H-covered 4H-SiC(000-1) with bilayer steps, apart from the reacting sites, reaction SiH3* → SiH2* + H* (decomposition of an adsorbed fragment; the group's H moves to a surface Si atom that is two bonds from its site) at two neighbouring atoms of a step's edge (Si-SiH3 and bare Si), lateral cell area of 2.62 nm²; r²SCAN+rVV10 (remark: not checked against measurements); reaction energy ΔE: -0.10 eV